- h-BN in P6_3/mmc, B_N–N_B complex, at the measured lattice, charge +1, spin 1/2, about Cs symmetry, nucleus: B with 2 N at 1.38 to 1.41 Å and 1 B at 1.69 Å, 2.41 Å from the atom with the most spin: r²SCAN on HSE06 geometries (remark: in a test radical the isotropic part was over 25% off the all-electron value) isotropic component of the boron-11 hyperfine interaction -8.63 MHz, axial part b of the boron-11 hyperfine tensor (where A∥ = a + 2b) -1.59 MHz